Simulation summary

* SnO2 (P42/mnm) with Ta on 4.17% of the Sn sites (1.1×10²¹ cm⁻³), periodic array of neutral dopants, at the undoped r2SCAN lattice, no spin-orbit coupling: LAK on r²SCAN geometries (remark: not checked against measurements) mean energy of the second-lowest Ta d level in the conduction band (above the valence band edge) 4.73 eV, bottom of the second-lowest Ta d level in the conduction band (above the valence band edge) 4.31 eV, top of the second-lowest Ta d level in the conduction band (above the valence band edge) 4.90 eV, filling of the second-lowest Ta d level in the conduction band 0.0 %, share on Ta of the second-lowest Ta d level in the conduction band 63 %
* SnO2 (P42/mnm) heavily doped with Ta to 1.7×10²¹ cm⁻³ (6.25% substitution of Sn), periodic neutral impurities, r2SCAN lattice of the undoped host, spin-orbit coupling neglected: HSE06 on r²SCAN geometries (remark: not checked against measurements) mean energy of the second-lowest Ta d level in the conduction band (above the valence band edge) 5.69 eV, bottom of the second-lowest Ta d level in the conduction band (above the valence band edge) 5.42 eV, top of the second-lowest Ta d level in the conduction band (above the valence band edge) 5.85 eV, filling of the second-lowest Ta d level in the conduction band 0.0 %, share on Ta of the second-lowest Ta d level in the conduction band 67 %
* InGaZnO4 (R3m) with [Ta_Ga] = 7.7×10²⁰ cm⁻³ (6.25% of all Ga sites), ordered uncharged dopants in a crystal with separate gallium and zinc layers, r2SCAN-optimized lattice of the undoped material, spin-orbit effects ignored: r2SCAN (remark: not checked against measurements) mean energy of the second-lowest Ta d level in the conduction band (above the valence band edge) 4.41 eV, bottom of the second-lowest Ta d level in the conduction band (above the valence band edge) 4.35 eV, top of the second-lowest Ta d level in the conduction band (above the valence band edge) 4.46 eV, filling of the second-lowest Ta d level in the conduction band 0.0 %, share on Ta of the second-lowest Ta d level in the conduction band 50 %